gallium monoarsenide (P6_3mc, hexagonal), four-layer cubic inclusion on (0001), both faces together
functional: LDA on r2SCAN geometries
remark: not checked against measurements
fault energy: -109 mJ/m²

elemental silicon (Fd-3m, cubic), coherent (111) twin boundary, with 2×10²⁰ free electrons per cm³
functional: PBEsol on r2SCAN geometries
remark: not checked against measurements
fault energy: 9.6 mJ/m²